Calculated properties

CaInNpCl6 [P-31c] by r²SCAN+rVV10 => E_hull 85 meV atom⁻¹, cohesive energy (E_coh) 4.16 eV per atom, D_calc 3.51 g cm⁻³, formation enthalpy with spin-orbit coupling -2.173 eV per atom
orthorhombic SrCaBi₃ [Pnna] by r²SCAN+rVV10 => smallest bismuth–bismuth separation d_min 3.16 angstrom, distance between the nearest calcium and bismuth atoms 3.28 angstrom, distance between the nearest strontium and bismuth atoms 3.44 angstrom
BaSrPd4Sn2 [P-6m2] by DFT (r2SCAN) => reflectance at a wavelength of 450 nm 39 %, reflectance at a wavelength of 550 nm 46 %, reflectance at a wavelength of 633 nm 53 %, reflectance at a wavelength of 650 nm 56 %
trigonal Cd₅Se₄S [P3m1] by r²SCAN+rVV10 shifted to the HSE06 gap => refractive index perpendicular to the c axis at 589 nm 2.62, refractive index at 589 nm for light polarized along c 2.68